First-principles data

At the r²SCAN+rVV10 level, BiRhRuO6 [Cc] shows a largest atomic moment of 1.16 μB, a magnetisation of 0.00 T, a size of the spin polarisation at Fermi level of 0.00 % and a lead of parallel spins over the best other order of -109 meV per magnetic atom.
According to DFT-r2SCAN, Pr₂Co₁₂P₇ [#174] (remark: 4f levels left out) has a theoretical band gap of 0.00 eV.
According to DFT-r2SCAN, Sr₁₂Ni₄O₁₉ [#47] has a largest atomic moment of 0.63 μB, a magnetisation of 0.00 T and a size of the spin polarisation at Fermi level of 81 %.
According to r²SCAN+rVV10, BeSnBi₂ [#164] has a net moment of 0.00 μB/atom.
According to DFT-r2SCAN, the trigermanium tetranitride(0001) surface [#166] has a surface energy of 0.06 J/m2.
According to r²SCAN+rVV10, YMg₂O₂(PO₄) [#2] has an energy of formation of -3.16 eV/atom.
At the r²SCAN+rVV10 level, La4CuP4O [P2/m] shows a density of 5.40 g/cm³, an energy above competing phases of 151 meV/atom, a cohesive energy of 5.56 eV/atom and a states at Fermi level of 0.16 per eV per atom.
According to r²SCAN+rVV10, the ordered Hg₀.₂₅Zn₀.₇₅Se(103) surface [#121] has a surface energy of 0.62 J/m2.
At the DFT (LDA) level, CoPd7Ga4 [Pm] (remark: the magnetic order is undecided) shows a largest atomic moment of 0.53 μB, a magnetisation of 0.00 T, a size of the spin polarisation at Fermi level of 0.00 % and a lead of parallel spins over the best other order of -2 meV per magnetic atom.
According to DFT-r2SCAN, Sr₂SbF [#64] has an energy of formation of -2.29 eV/atom.
Experimentally, Al2SiO5 (andalusite, Pnnm) has a density of 3.2 g/cm³. At the DFT-r2SCAN level, Al₂SiO₅ [#15] shows a density of 3.99 g/cm³, an energy above competing phases of 85 meV/atom and a cohesive energy of 6.38 eV/atom.
At the PBEsol+DMFT at 600 K with U = 6.3 eV and a fixed double counting, paramagnetic level, Th₂Tc₃Fe [#12] (u: 6.3, double counting: fixed, kelvin: 600) shows a paramagnet's gap by DMFT of 0.0 eV, a paramagnet's largest lasting local moment along one axis by DMFT of 1.70 μB and a largest instantaneous local moment along one axis by DMFT of 2.30 μB.
According to DFT-r2SCAN, AlV₁₄N₁₅ [#166] has a net moment of 0.00 μB/atom.
At the AFQMC on cohesion (against r²SCAN) level, LiHgO [I4/mmm] shows a correction by AFQMC to the cohesive energy of -0.01 eV per atom.
According to DFT-PBEsol, NiAl2O4 [P4122] has a bulk modulus of 220 GPa.
According to r²SCAN+rVV10, Sc₂ZrS₄ [#65] has a density of 3.74 g/cm³, an energy above competing phases of 26 meV/atom, a cohesive energy of 5.92 eV/atom and a states at Fermi level of 0.44 per eV per atom.